DFT results

AuPd2W (space group R-3m) by PET-OMAD-S (machine-learned potential) -> ΔE_f -0.04 eV per atom
Gd2B3C2 (space group Cmmm) by SevenNet-0 (machine-learned potential) -> ΔE_f -0.55 eV per atom
Ta2ZrHfCr2C6 (space group Pmm2), (1,1) superlattice by optPBE-vdW (remark: doubtful: it includes the strain energy of another functional's geometry) -> ΔE_f -0.47 eV per atom
YMg2SiGe (space group Cmmm), (1,1) superlattice by r2SCAN meta-GGA -> ΔE_f -0.46 eV per atom
Y10BC (space group P2/m), 1 + 1 superlattice by MACE-MPA-0 (machine-learned potential) -> ΔE_f -0.06 eV per atom
SnPb2MgSe2S2 (space group P2_1/m), (2,2) superlattice by MACE-MPA-0 (machine-learned potential) -> ΔE_f -0.68 eV per atom
FeZr6Se2 (space group P-62m) by SCAN+rVV10 -> ΔE_f -0.74 eV per atom
Mg4S2SeTe (space group P-4m2) by HSE06 hybrid DFT -> ΔE_f -1.35 eV per atom
Cu2C2N2SeS (space group Pc), (2,2) superlattice by PET-OMAD-S (machine-learned potential) -> ΔE_f 0.21 eV per atom
Al5Mo (space group P6_322) by HSE06 hybrid DFT -> ΔE_f -0.28 eV per atom
Rb2TeSeS4 (space group P1) by PET-OMAD-S (machine-learned potential) -> ΔE_f -0.53 eV per atom
InCo2S2 (space group I4/mmm) by SevenNet-0 (machine-learned potential) -> ΔE_f -0.32 eV per atom